DFT results

Formula  Symmetry  Theory  Result
Ti4InAlN2  P-6m2  DFT-r2SCAN  elastic constant (C11) 311 GPa; elastic constant (C12) 71.2 GPa; elastic constant (C13) 98.5 GPa; elastic constant (C33) 285 GPa; elastic constant (C44) 118 GPa
monoclinic C4H8CdO6  P21/c  r²SCAN+rVV10  electron mass (at 9° from the normal to the bc plane) 0.76 m_e; electron mass (at 9° from c) 0.96 m_e; electron mass (along b) 1.1 m_e
tetragonal AgAlO2  I-42d  DFT-r2SCAN  electrons per atom (filled shells, Ag 4d) 9.9; band centre from the valence band top (filled shells, Ag 4d) -1.73 eV; electrons per atom (filled shells, Al 3p) 0.8; band centre from the valence band top (filled shells, Al 3p) -4.23 eV; electrons per atom (filled shells, O 2p) 5.2; band centre from the valence band top (filled shells, O 2p) -3.28 eV
tetragonal Li2Nb2OsIrGa2  P-4m2  DFT-r2SCAN  states at the Fermi level 0.56 per eV per atom